Calculated properties

formula & symmetry & case & theory & remark & result \\
\hline
amorphous phase of In-Ga-Zn-O with 2:2:1 cation stoichiometry & - & Zn atom (neighbours O at 1.89 and 1.97 Å; H at 1.59 Å; nearest metal Ga at 3.01 Å; 1.59 Å from the defect) at interstitial H (charge -1; as H on metal; nearest metals Zn at 1.6 Å, In at 2.3 Å, In at 2.6 Å, Ga at 3.4 Å and In at 3.6 Å) & LAK ΔSCF on r2SCAN geometries & not checked against measurements; a learned potential made the glass; usually not the lowest form at this charge; without the cell's charged background, about 0.2 eV higher per unit of positive charge & core-level Zn 2p binding-energy shift (relative to its element's mean in the defect-free film) 0.68 eV \\
gas-phase reaction MoH2Cp2 + cyclo[OSiH2OSiH2] → MoH(OSiH2OSiH3)Cp2 & - & second reactant: a molecular model of a siloxane ring of two Si; surface modeled: silica & ωB97X-D3(BJ) & - & Mo-H distance (reacting bond in the first reactant) 1.67 Å; Mo-H Mayer bond order (reacting bond in the first reactant) 0.84; Hirshfeld charge on the Mo in the first reactant 0.35 e; Si-O distance (reacting bond in the second reactant) 1.68 Å; Si-O Mayer bond order (reacting bond in the second reactant) 1.06; Hirshfeld charge on the Si at the reaction site in the second reactant 0.5 e \\
gaseous AlCl2(NHMe)⁺ & - & doublet, cation of: dichloro(methylamido)aluminium & ωB97X-D3(BJ) & - & zero-point energy 1.535 eV \\
the bcc W(001) / 8.3 F atoms per nm² / bcc W(001) junction & - & listed from the bottom up, close-packed rows parallel & PBEsol + Landauer transport & the same calculation in r2SCAN missed its lab check on sharp joins of pure metals; an idealized interface & specific resistance 1.51 fΩ m²; mean electron reflection probability 59.2 %; Landauer conductance per area 0.3913 ×10¹⁵ S/m² \\
bare Ru(0001) versus methylated amorphous SiO2 (a model of SiOCH), with 2.8 Si-CH3 and 1.4 OH per nm² & - & initial uptake of tricarbonyl(1,3-cyclohexadiene)ruthenium after the inhibitor acetic acid (100 Pa; a full layer wherever it stays), precursor at 10 Pa & transition-state theory on optB88-vdW//r2SCAN+rVV10 (no better than guessing on published processes) & r2SCAN+rVV10 missed its lab check on sticking probabilities; first steps on ideal surfaces, not a film's selectivity; one patch of a glass that a learned potential made; the slab may have a lower form; this approach missed its lab check on selectivity; uptake on Ru(0001) is rough; uptake on SiOCH may be too high & log10 of the uptake rate on Ru(0001) over that on SiOCH (150 °C) -14.6; log10 of the uptake rate on Ru(0001) over that on SiOCH (250 °C) -12.4; log10 of the uptake rate on Ru(0001) over that on SiOCH (350 °C) -11.0 \\
gas-phase dissociation AlCl2(OMe) → AlCl(OMe) + Cl & - & - & B2GP-PLYP-D3(BJ)//ωB97X-D3(BJ) & not checked against measurements & bond dissociation energy at 0 K 4.96 eV \\
Si0.5Ge0.5(100)-2×1 with one H per dimer atom, post-adsorption of 4.9 HF/nm² & - & removal of one surface atom as SiF4(g), 1.23 nm² cell & rev-vdW-DF2//r2SCAN+rVV10 & not checked against measurements; a rebuilt layer, which a real surface needn't reach; an upper bound; one random arrangement of the alloy & removal energy (at the easiest site found, with any ligands taken from the surface) 1.88 eV \\
quartz (O2Si) & P3221 & Ir substituting for Si, net spin 2 μB at charge +1 and 3 μB at charge 0, in a metastable form at charge +1 & DD-r2SCAN & - & transition level above valence band (+1/0) 2.86 eV; transition level below conduction band (+1/0) 7.72 eV \\
gaseous [NiI2]2 & - & - & ωB97M-V//PBE0-D3(BJ) & spin-contaminated; a ground state's spin is unsure & energy of the quintet relative to the singlet 7.8 kJ/mol \\
holes self-trapped as a peroxide in the +2 charge state in amorphous indium gallium oxide (In:Ga atomic ratio 1:2) & - & on atoms within a few Å of an O site at the top of the valence band, originally bonded to Ga at 1.95 Å, In at 2.14 Å, In at 2.23 Å & HISS & a learned potential made the glass; not checked against measurements, and a related check on crystals missed; one site in one model & transition level below conduction band (+2/0) 1.94 eV; transition level above valence band (+2/0) 1.93 eV \\
gas-phase dissociative electron attachment e⁻ + SbCl2(OMe) → SbCl2 + OCH3⁻ & - & - & B2GP-PLYP-D3(BJ)//ωB97X-D3(BJ) & not checked against measurements & thermochemical threshold energy at 0 K 1.65 eV \\
Si at the Σ3 (110) twist grain boundary in bcc Mo & - & one solute atom per 0.84 nm² & PBEsol & the same calculation in r2SCAN missed its lab check & segregation energy from a substitutional site in bulk Mo (negative if bound) (most stable site) -0.11 eV \\
Y-doped layered hexagonal AlN (4.17% of cation sites, layers held flat) & - & stress-free, one quasi-random Al46Y2N48 cell & PBEsol & not checked against measurements & energy relative to the wurtzite phase 183.9 meV per formula unit \\
dangling bond on an N atom bonded to two Ga and one Al, near Si3N4/polar-Al0.25Ga0.75N interfaces & - & 1.0 Å into the Al0.25Ga0.75N from interface 2, the N face, (000-1), of Al0.25Ga0.75N against Si3N4, total charge 0, reaction: N• + H2 → N-H + H & r2SCAN & one path at one site in one model; the bonds that change differ from those named; the released atom ends up bonded, not free; an end point may not be fully relaxed; more than one step, with one saddle converged; the path dips below its start; the path dips below its end; only H's modes are counted; not checked against measurements & zero-point correction to the forward barrier (with hydrogen) -0.001 eV; zero-point correction to the forward barrier (with deuterium) -0.001 eV; zero-point correction to the reverse barrier (with hydrogen) -0.065 eV; zero-point correction to the reverse barrier (with deuterium) -0.046 eV; zero-point correction to the reaction energy (with hydrogen) 0.064 eV; zero-point correction to the reaction energy (with deuterium) 0.046 eV \\
SiMe4 adsorbed on β-Si3N4(0001) with 6.0 F and 6.0 NH per nm² & - & coverage 0.67 per nm², intact & r2SCAN+rVV10 & not checked against measurements & adsorption energy (negative if bound) -0.37 eV \\
amorphous indium zinc oxide with an atomic In:Zn ratio of 1:1 & - & H on metal at an O vacancy holding one H (charge -1; with two electrons trapped on metals) & r2SCAN & such values missed their lab check, which had only other elements; a learned potential made the glass; most sites may ionize in a larger cell; some sites aren't minima in HSE06; most sites are probably less stable than at charge +1 & size of the quadrupole coupling C_Q of ²H (mean over 5 sites) 0.056 MHz; size of the quadrupole coupling C_Q of ²H (lowest of 5 sites) 0.039 MHz; size of the quadrupole coupling C_Q of ²H (highest of 5 sites) 0.073 MHz; scatter (1σ) of the size of the quadrupole coupling C_Q of ²H (over 5 sites) 0.015 MHz \\
α-quartz GeO2 & P3121 & vacancy of Ge next to interstitial H, charge -1 & r2SCAN & - & Bader charge of O (mean over 3 atoms 3.2 Å from the defect's centre) -1.27 e; Bader charge of O (one atom 3.3 Å from the defect's centre) -1.26 e; Bader charge of Ge (one atom 3.4 Å from the defect's centre) 2.49 e; Bader charge of O (mean over 2 atoms 3.6 Å from the defect's centre) -1.26 e; Bader charge of O (one atom 4.2 Å from the defect's centre) -1.25 e; Bader charge of O (one atom 4.3 Å from the defect's centre) -1.26 e \\
rutile TiO2 with 1 Al for Ti and 1 F for O in 8 formula units & - & lowest arrangement found, (110) film clamped to the lattice of IrO2, space group Cm & LDA & not checked against measurements & strain energy relative to the stress-free cell 159.1 meV per formula unit; mean in-plane stress (positive if tensile) 9.0 GPa; strain imposed on the film's plane through the basal lattice constant (positive if tensile) -2.15 %; strain imposed on the film's plane through lattice constant c (positive if tensile) 7.73 % \\
gaseous Al(CH2CHCH2)(CH3)2 & - & - & PBE0-D3(BJ) & - & shortest Al-C distance (centre to ligand) 1.956 Å; longest Al-C distance (centre to ligand) 2.456 Å; intrinsic atomic orbital charge on the central Al 1.10 e; Bader charge on the central Al 2.29 e \\
polar orthorhombic (Pca21) HfO2 with Al on 3.12% of the cation sites and Nb on 3.12% of the cation sites & - & stress-free, one quasi-random Hf30AlNbO64 cell, single domain, axis 1 the long one and 3 along the polarization as counted from fluorite & r2SCAN+rVV10 & not checked against measurements & elastic constant C44 94 GPa; elastic constant C55 93 GPa; elastic constant C66 132 GPa \\
InGaZnO4 (amorphous, quench rate = 3 K/ps) & - & O atom (neighbours Ga at 1.95 Å (which has 5 O), Zn at 2.04 Å (4 O), In at 2.25 Å (5 O), In at 2.42 Å (6 O); 2.68 Å from the defect) at an O vacancy (charge +1; the missing O was bonded to 3 In and 1 Zn; nearest metals In at 2.1 Å, Zn at 2.2 Å, In at 2.6 Å, In at 3.1 Å and In at 3.3 Å) & HSE06 on r2SCAN geometries & a learned potential made the glass; it may ionize in a larger cell; this form is never the stable one in HSE06 & net s spin on the atom (in its PAW sphere) 0.011 electrons; net p spin on the atom (in its PAW sphere) 0.028 electrons \\
the reaction Rh(CH3C(O)CHC(CH2)O)* → Rh* + CH3C(O)CHC(CH2)O* on Si-terminated MnP-type RhSi(011) (axes b < a < c) & - & - & harmonic transition-state theory on optB88-vdW//rev-vdW-DF2 & the same calculation in rev-vdW-DF2 missed its lab check on barriers & log10 of the forward rate constant in s⁻¹ (200 °C) 2.0; log10 of the forward rate constant in s⁻¹ (300 °C) 3.9; log10 of the forward rate constant in s⁻¹ (400 °C) 5.3; log10 of the backward rate constant in s⁻¹ (300 °C, per site at unit coverages) 4.0 \\
clean Si(100)-p(2×2) with buckled dimers & - & C atom (in C3H8N; bonded to 3 H and C) of the adsorbed product of the step Hf(NEtMe)4 → Hf(NEtMe)3* + NEtMe*, coverage 0.85 per nm² & r2SCAN ΔSCF on r2SCAN+rVV10 geometries & its lab check passed, but had no case like this; the product may have lower forms & core-level C 1s binding energy (from the vacuum level of the adsorbate-free surface, calibrated to one measured line) 289.88 eV \\
reaction Ni(acac)2* → Ni(CH3C(O)CC(CH3)O)(acac)* + H* on Al/Ni-terminated NiAl(110) precovered with 7.3 CH3 per nm² & - & 1.64 nm² cell, acac: acetylacetonate & harmonic transition-state theory on RPBE//rev-vdW-DF2 & may be too fast, as any rise to the separated fragments isn't counted & log10 of the reaction probability per collision from the gas (300 °C, if the layer doesn't block it) -46.4 \\